First-principles data

Calculations on amorphous B0.55C0.45 (1.719 g/cc) with r2SCAN+rVV10 (remark: a learned potential made the glass) yield a p of -4.4 GPa. With r2SCAN+rVV10, we obtain for amorphous B–C–N–H (38 at.% B, 31 at.% C, 20 at.% N and 11 at.% H, 3.148 g/cc) (remark: a learned potential made the glass; the glass is under strong stress) a p of 37.9 GPa. Calculations on amorphous C–H (76 at.% C and 24 at.% H, 2.646 g/cc) with r2SCAN+rVV10 (remark: a learned potential made the glass; the glass is under strong stress) yield a p of 19.4 GPa. Calculations on amorphous B–N–H (37 at.% B, 31 at.% N and 32 at.% H, 2.618 g/cc) with r2SCAN+rVV10 (remark: a learned potential made the glass; the glass is under strong stress) yield a p of 21.6 GPa. Calculations on amorphous C64H36 at 2.627 g/cm³ with r2SCAN+rVV10 (remark: a learned potential made the glass; the glass is under strong stress) yield a p of 29.6 GPa. Calculations on amorphous Si–C–N–H (53 at.% Si, 10 at.% C, 11 at.% N and 26 at.% H, 2.254 g/cc) with r2SCAN+rVV10 (remark: a learned potential made the glass; the alloy has partly unmixed) yield a p of 1.3 GPa. With r2SCAN+rVV10, we obtain for amorphous N-Si (50 at.% Si, balance N, 2.854 g/cc) (remark: a learned potential made the glass) a p of -4.5 GPa. With r2SCAN+rVV10, we obtain for amorphous Si66B34 at 2.258 g/cm³ (remark: a learned potential made the glass) a p of -3.4 GPa. With r2SCAN+rVV10, we obtain for amorphous Si41C25B23H11 at 2.275 g/cm³ (remark: a learned potential made the glass) a p of -4.7 GPa. Calculations on amorphous Si–H (92 at.% Si and 8 at.% H, 2.207 g/cc) with r2SCAN+rVV10 (remark: a learned potential made the glass) yield a p of -0.3 GPa. With r2SCAN+rVV10, we obtain for amorphous C95H5 at 3.254 g/cm³ (remark: a learned potential made the glass; the glass is under strong stress) a p of 19.0 GPa. With r2SCAN+rVV10, we obtain for amorphous C0.75B0.2Si0.05 (2.945 g/cc) (remark: a learned potential made the glass) a p of 8.5 GPa. Calculations on amorphous C–H (56 at.% C and 44 at.% H, 2.308 g/cc) with r2SCAN+rVV10 (remark: a learned potential made the glass; the glass is under strong stress) yield a p of 25.4 GPa. With r2SCAN+rVV10, we obtain for amorphous Si–N–H (67 at.% Si, 17 at.% N and 16 at.% H, 2.361 g/cc) (remark: a learned potential made the glass) a p of 1.5 GPa. Calculations on amorphous carbon-hydrogen (90 at.% C and 10 at.% H, 2.588 g/cc) with r2SCAN+rVV10 (remark: a learned potential made the glass) yield a p of 8.9 GPa. Calculations on amorphous Si-N (10 at.% N, balance Si, 2.528 g/cc) with r2SCAN+rVV10 (remark: a learned potential made the glass) yield a p of 3.5 GPa. With r2SCAN+rVV10, we obtain for amorphous C0.83N0.09Si0.08 (2.609 g/cc) (remark: a learned potential made the glass) a p of 2.9 GPa. With r2SCAN+rVV10, we obtain for amorphous Si–N–H (49 at.% Si, 11 at.% N and 40 at.% H, 1.806 g/cc) (remark: a learned potential made the glass) a p of 0.6 GPa. Calculations on amorphous Si–N–H (79 at.% Si, 11 at.% N and 10 at.% H, 2.283 g/cc) with r2SCAN+rVV10 (remark: a learned potential made the glass) yield a p of 0.1 GPa. With r2SCAN+rVV10, we obtain for amorphous Si–C–H (73 at.% Si, 14 at.% C and 13 at.% H, 2.281 g/cc) (remark: a learned potential made the glass) a p of -1.4 GPa. Calculations on amorphous B–H (59 at.% B and 41 at.% H, 1.820 g/cc) with r2SCAN+rVV10 (remark: a learned potential made the glass; the glass is under strong stress) yield a p of 13.7 GPa. Calculations on amorphous Si–C–N–H (17 at.% Si, 45 at.% C, 23 at.% N and 15 at.% H, 3.127 g/cc) with r2SCAN+rVV10 (remark: a learned potential made the glass; the glass is under strong stress; the alloy has partly unmixed) yield a p of 19.3 GPa. With r2SCAN+rVV10, we obtain for amorphous B–C–H (40 at.% B, 55 at.% C and 5 at.% H, 2.449 g/cc) (remark: a learned potential made the glass) a p of 5.0 GPa. Calculations on amorphous Si–N–H (58 at.% Si, 30 at.% N and 12 at.% H, 2.165 g/cc) with r2SCAN+rVV10 (remark: a learned potential made the glass) yield a p of -3.7 GPa. With r2SCAN+rVV10, we obtain for amorphous Si78C13N9 at 2.483 g/cm³ (remark: a learned potential made the glass) a p of -2.4 GPa. With r2SCAN+rVV10, we obtain for amorphous Si–H (88 at.% Si and 12 at.% H, 2.144 g/cc) (remark: a learned potential made the glass) a p of 0.5 GPa. With r2SCAN+rVV10, we obtain for amorphous C46N30Si16B8 at 2.898 g/cm³ (remark: a learned potential made the glass; the alloy has partly unmixed) a p of 7.2 GPa. Calculations on amorphous Si–C–H (14 at.% Si, 65 at.% C and 21 at.% H, 1.864 g/cc) with r2SCAN+rVV10 (remark: a learned potential made the glass) yield a p of -0.7 GPa. With r2SCAN+rVV10, we obtain for amorphous Si–N–H (77 at.% Si, 11 at.% N and 12 at.% H, 2.346 g/cc) (remark: a learned potential made the glass) a p of 1.2 GPa. Calculations on amorphous B0.43C0.28N0.29 (3.231 g/cc) with r2SCAN+rVV10 (remark: a learned potential made the glass; the glass is under strong stress) yield a p of 20.3 GPa. With r2SCAN+rVV10, we obtain for amorphous Si42N32H26 at 2.024 g/cm³ (remark: a learned potential made the glass) a p of -1.6 GPa. Calculations on amorphous B–N–H (64 at.% B, 7 at.% N and 29 at.% H, 2.025 g/cc) with r2SCAN+rVV10 (remark: a learned potential made the glass) yield a p of 8.1 GPa.